Computed values

Within PBEsol, trigonal Ga6PN5 (space group P31m) (+1.5% biaxial (0001) strain at constant perpendicular cell length) is found to have a total energy per atom referenced to zero strain of 6.815 meV atom⁻¹ and a mean in-plane stress σ∥ (positive = tensile) of 5.561 GPa.

Within PBE, BaSrTi2O6 (space group Fm-3m) (-0.75% biaxial strain in the (001) plane) is found to have a total energy per atom referenced to zero strain of 1.673 meV atom⁻¹ and a mean in-plane stress σ∥ (positive = tensile) of -2.564 GPa.

orthorhombic Ni2InBi (space group Pmn21) (+3% (010) biaxial strain) was studied in PET-OMAD-S (machine-learned potential), where its total energy per atom referenced to zero strain equals 8.446 meV atom⁻¹ and its mean in-plane stress σ∥ (positive = tensile) equals 2.546 GPa.

monoclinic GaAl2BP4 (space group Pm) (+2% biaxial (001) strain at constant perpendicular cell length) was studied in GFN1-xTB (tight binding), where its total energy per atom referenced to zero strain equals 8.552 meV atom⁻¹ and its mean in-plane stress σ∥ (positive = tensile) equals 3.417 GPa.

Within PET-OMAD-S (machine-learned potential), a two-dimensional crystal of GeBi2Te4 (uniaxial strain of +2% parallel to the shortest primitive vector) is found to have a total energy per atom referenced to zero strain of 1.422 meV atom⁻¹ and an in-plane uniaxial stress (+ tensile, − compressive) of 1.004 N/m.

tetragonal BaSrZr2O6 (space group P4/mmm) (+0.8% uniaxial strain parallel to [001]) was studied in r²SCAN, where its total energy per atom referenced to zero strain equals 0.767 meV atom⁻¹ and its uniaxial stress (tension positive) equals 2.306 GPa.

rhombohedral Zr3TiZn8 (space group R3m) (+2.25% uniaxial strain parallel to [0001]) was studied in CHGNet 0.3.0 (machine-learned potential), where its total energy per atom referenced to zero strain equals 1.514 meV atom⁻¹ and its uniaxial stress (tension positive) equals 1.324 GPa.

Within PBEsol, tetragonal W3MoO12 (space group I4mm) (+0.8% uniaxial strain parallel to [001]) is found to have a total energy per atom referenced to zero strain of 0.351 meV atom⁻¹ and a uniaxial stress (tension positive) of 1.209 GPa.

Within SevenNet-0 (machine-learned potential), tetragonal Cu3In2GaSe6 (space group P-4m2) (-0.5% (001) biaxial strain) is found to have a total energy per atom referenced to zero strain of 0.210 meV atom⁻¹ and a mean in-plane stress σ∥ (positive = tensile) of -0.273 GPa.

tetragonal K2TaNbO6 (space group P4/mmm) (+1.2% [100]/[001] shear strain) was studied in r2SCAN+rVV10, where its total energy per atom referenced to zero strain equals 0.577 meV atom⁻¹ and its shear stress equals 1.219 GPa.

Within Stillinger-Weber (force field), a two-dimensional crystal of MoSe2 (isotropic in-plane strain of +0.5%) is found to have a total energy per atom referenced to zero strain of 0.669 meV atom⁻¹ and a mean in-plane stress (σxx + σyy)/2 (negative in compression) of 0.666 N/m.

orthorhombic Ge3Si3N8 (space group Imm2) (+2% (001) biaxial strain) was studied in PET-OMAD-S (machine-learned potential), where its total energy per atom referenced to zero strain equals 11.00 meV atom⁻¹ and its mean in-plane stress σ∥ (positive = tensile) equals 9.281 GPa.